DFT results

Task: estimate the RPBE result for an O vacancy near the interface of amorphous SiO<sub>2</sub> on single-layer MoS<sub>2</sub> (4.5 Å into the amorphous SiO2 from interface 1, total charge 0, reaction: Si-Si + a free H atom → Si• + H-Si, or a bridge of H) (remark: one path at one site in one model; may include a change elsewhere in the stack; a doubtful saddle; no saddle lies above both ends; not checked against measurements).
Answer: energy of the transition state relative to the neutral site alone and a free H atom 0.27 eV

Q: What does DFT-HSE06 give for an O vacancy near the interface of SiO2 on the polar faces of Al0.25Ga0.75N (5.9 Å into the amorphous SiO2 from interface 1, the metal face, (0001), of Al0.25Ga0.75N against SiO2, total charge 0, reaction: among the atoms of Si-Si + a free H atom, a step that forms Si-H) (remark: one path at one site in one model; a more direct path may be much lower; a doubtful saddle; no saddle lies above both ends; not checked against measurements)?
A: The energy of the transition state relative to the neutral site alone and a free H atom is 0.12 eV.